a-InGaZnO₄ (cooling rate 3 K/ps), Ga atom (bonded to 5 O; 2.43 Å from the defect) at interstitial H (charge -1; as a hydroxyl; nearest metals Ga at 2.4 Å, Ga at 2.4 Å, In at 2.6 Å, In at 2.7 Å and In at 2.9 Å) | LAK on r²SCAN geometries (remark: such values missed their lab check; a learned potential made the glass; metals trap two of the electrons, and in HSE06 such forms are almost never as stable as charge +1) | C_Q(⁷¹Ga) -16.5 MHz
amorphous form of Ga₂O₃, Ga atom (bonded to 5 O at 1.78 to 2.06 Å), quenched structure 2, no defects | r2SCAN (remark: such values missed their lab check; a learned potential made the glass) | C_Q(⁷¹Ga) -12.2 MHz | asymmetry parameter of the nuclear quadrupole interaction 0.14